When the (010) face of Cd2HgZn2S5 [Cm] (4.0 Å slab) is calculated with DFT (PBEsol), the calculated band gap is 2.04 eV.
When In at the Sb position in Y2Pd6Sb3 [P31m] (1 of 9 replaced) is calculated with DFT (r2SCAN), the substitution energy is 0.45 eV.
When a (110) film of MoPtPd (about 11 Å thick (on the ordered crystal's own axes), with Au for the outermost Pd) is calculated with SG4, the work function is 5.15 eV.
When S at the N position (site 2 of 3) in Hf3Zr4N7 [R3] (1 of 14 replaced) is calculated with DFT (r2SCAN), the lattice constant a is 8.626 Å, the lattice constant c is 7.997 Å, the mean distance from the doped site to its 6 nearest neighbours is 2.484 Å and the change in volume per atom is 3.395 %.
We ran DFT (PBEsol) on Cu2ZnGeTeSe3 [Cm] and found that its volume is 22.7 Å³ per atom.
When neutral antisite Cu on the Ag sublattice (site 2 of 4) in Ag7Cu2 [C2/m] (cell size N_atoms = 27) is calculated with DFT (r2SCAN), the mean outward shift of the defect site's first shell of neighbours is -0.046 Å and the largest shift of a host atom is 0.094 Å.
When Pt at the Si position (site 1 of 2) in α-Si3N4 (1 of 12 replaced) is calculated with DFT (r2SCAN), the calculated gap between filled and empty levels is 0.706 eV.
We ran hybrid DFT (HSE06) on orthorhombic Cd2SnO4 and found that its calculated widest gap near the Fermi level is 2.049 eV and its calculated gap between filled and empty levels is 2.049 eV.
We ran hybrid DFT (HSE06) on the (100) face of AgTlI2 [I4/mcm] (12.3 Å slab) and found that its surface energy is 0.08 J/m².
When the (100) face of La2Sc2Sb2P [I4/mmm] (9.6 Å slab) is calculated with hybrid DFT (HSE06), the density of states within about 0.2 eV of the Fermi level is 0.844 states/eV per atom.
When In at the Zn position (site 2 of 3) in Y6Zn5Sn [C2/m] (1 of 10 replaced) is calculated with hybrid DFT (HSE06), the substitution energy is -0.46 eV.
We ran hybrid DFT (HSE06) on Pd5Te2 [C2/m] and found that its calculated band gap is 0.00 eV.
When an isolated sheet of WMoSSe3 [P2_1/m] (2-layer stack) is calculated with HSE06@PBE, the ionization energy is 5.05 eV.
When Pd8CuGe2 [Immm] is calculated with DFT (PBEsol), the lowest optical phonon at the zone centre (negative if imaginary) is 84.24 cm⁻¹.
When an isolated sheet of AlSCl [P3m1] (1 ML) is calculated with r2SCAN+D3(BJ), the cleavage energy is 0.24 J/m².
When the (100) surface of YIr2GaSi [P4/nmm] (10.2 Å film) is calculated with DFT (PBEsol), the surface energy is 1.86 J/m².
We ran DFT (r2SCAN) on the (10-10) face of La2Ir [P-3m1] (10.9 Å slab) and found that its work function is 2.54 eV.
When Sr2HfPt4Ge3 [C222] is calculated with hybrid DFT (HSE06), the density of states within about 0.4 eV of the Fermi level is 0.407 states/eV per atom.
We ran PBEsol+D3 on a neutral As monovacancy (next to 4 Ga) in InGa3P2As2 [Pmm2] (32-atom host supercell, chemical potentials taken from the elemental phases) (remark: doubtful: it includes the strain energy of another functional's geometry) and found that its formation energy is 3.31 eV.
When a neutral Rb monovacancy in Cs3RbCu2P2 [Pm] (cell size N_atoms = 32) is calculated with mBEEF (remark: doubtful), the net spin moment of the cell is 0.999 μB.
We ran DFT (r2SCAN) on Fe2Ir2Mn2AlGa [P-4m2] and found that its magnetic moment is 1.74 μB per atom.
We ran rev-vdW-DF2 on Ru substituting for Nb in 1T-NbS2 [P-3m1] (1 in 9) and found that its density of states within about 0.4 eV of the Fermi level is 0.407 states/eV per atom.
We ran rVV10 on vanadium at the Hf position (10-fold site) in Hf3Te2 [I4/mmm] (1 of 15 replaced) and found that its substitution energy is 0.69 eV.
We ran DFT (r2SCAN) on La at the Ba position in Ba2Pt4Ga3Sb [C222] (1 of 6 replaced) and found that its substitution energy is -0.81 eV.
We ran r2SCAN+rVV10 on neutral antisite Mo on the W sublattice in NbWMoCo5 [Amm2] (32-atom host supercell, chemical potentials taken from the elemental phases) and found that its formation energy is 0.00 eV.
When the (001) face of In2O3 [C2/m] (13.2 Å slab) is calculated with SevenNet-0 (machine-learned potential), the surface energy is 0.69 J/m².
When D022 NbAl3 is calculated with rev-vdW-DF2, the density of states within about 0.4 eV of the Fermi level is 0.181 states/eV per atom.
We ran PET-OMat-S (machine-learned potential) on neutral antisite C on the Ni sublattice in Ca2NiAgC [P4/mmm] (30-atom host supercell, chemical potentials taken from the elemental phases) and found that its formation energy is 0.61 eV.
When the (001) surface of LaCrS3 [Pnma] (19.4 Å film) is calculated with optB88-vdW, the electron affinity is 4.45 eV.
We ran PBE0+SOC on NaLuRhSb [Imm2] and found that its calculated band gap is 0.85 eV.
When the (110) surface of Mg3TaPd4 [P4/mmm] (8.3 Å film) is calculated with HSE12s, the work function is 4.03 eV.
We ran WC on the (110) face of CuV2O6 [P-1] (6.4 Å slab) and found that its magnetic moment is 0.11 μB per atom.